DFT results

[DFT (PBEsol)] NbCrN2 (P4/mmm, No. 123), +0.8% uniaxial strain along [001]: magnetic moment = 0.6 μB/atom
[DFT (PBEsol)] NbCrCSi (R3m, No. 160), -1.6% biaxial strain in the (0001) plane: magnetic moment = 0.1 μB/atom
[DFT (PBEsol)] CrMnSeTe (P3m1), on the lattice of CrFeSeTe: magnetic moment = 1.6 μB/atom
[PBE+U] AgMnRhO4 (Imma): magnetic moment = 0.4 μB/atom
[DFT (r2SCAN)] MnNaKO2 (Cccm, No. 66): magnetic moment = 0.0 μB/atom
[hybrid DFT (HSE06)] VTiNb2O8 (Cm, No. 8), -2.4% biaxial strain in the (001) plane, other dimensions held: magnetic moment = 0.2 μB/atom
[DFT (PBE)] CuCo (R-3m, No. 166), +0.75% uniaxial strain along [11-20]: magnetic moment = 0.8 μB/atom
[DFT (PBE)] AlZnEuP2 (P2_1/m, No. 11), +0.75% uniaxial strain along [010]: magnetic moment = 1.4 μB/atom